crystal, space group, system, method, remark, result
scandium niobium oxide (ScNbO₄), No. 36, +2.4% biaxial strain in the (001) plane, PBEsol, -, frequency of the lowest Γ-point optical mode (negative values denote imaginary frequencies) -61.40 cm⁻¹
ordered Mg₀.₇₅Hg₀.₂₅Te, No. 6, -, SevenNet-l3i5 (machine-learned potential), -, polycrystalline shear modulus in the Voigt-Reuss-Hill approximation 10.68 GPa; VRH Young's modulus 28.76 GPa; Poisson's ratio ν_H in the Hill approximation 0.347; longitudinal wave speed c_L in a polycrystal 3.142 km s⁻¹; v_t (polycrystal) 1.523 km s⁻¹; θ_D^el 155.3 K
Zr₂SnS₂Se₄, No. 156, -1.2% uniaxial strain along [11-20], rVV10, -, total energy per atom referenced to zero strain 1.177 meV atom⁻¹; stress along the uniaxial loading direction (positive for tension) -1.253 GPa
F, No. 166, -, rVV10, -, frequency of the lowest Γ-point optical mode (negative values denote imaginary frequencies) 64.48 cm⁻¹
Si₂CGe, No. 25, -1.5% uniaxial strain along [010], optB86b-vdW, doubtful, total energy per atom referenced to zero strain 1.743 meV atom⁻¹
calcium platinum boride (Ca₂PtB), No. 160, -, PBEsol, -, "N(E) within ~0.2 eV of E_F 0.830 states/eV per atom; orientationally averaged unscreened plasma frequency 4.977 eV; in-plane Drude plasma frequency 5.760 eV; ħω_p,c 2.821 eV; direction-averaged ρλ 11.71 10⁻¹⁶ Ω m²; basal-plane ρλ 9.103 10⁻¹⁶ Ω m²"
LaPbO₂Br, No. 107, -1% biaxial strain in the (001) plane, HSE06, -, calculated minimum vertical band gap 4.255 eV
TaPt₂ intermetallic, No. 63, -, HSE06, without LO-TO splitting, highest Γ-point phonon frequency 185 cm⁻¹